DFT results

MoReSe₄ (P6̄m2), lattice fixed to that of MoReS₄
functional: DFT-r2SCAN
total DOS at the Fermi energy: 0.492 states/eV per atom

Ti₃S₄Se₂ (P3̄m1)
functional: DFT-r2SCAN
total DOS at the Fermi energy: 0.122 states/eV per atom